First-principles data

LiPr2(CN2)2F3 (#15), neutral V_{N}, at (0.14, 0.3, 0.04), Wyckoff 8f, μ_N at the N-rich limit / r²SCAN / defect formation energy without geometry optimisation: 4.04 eV / change in total magnetization ΔM (4f moments not counted): 1 μ_B